First-principles data

* CaPdRuSiGe in No. 20: r²SCAN avg. distance from Si to its 5 NNs 2.419 Å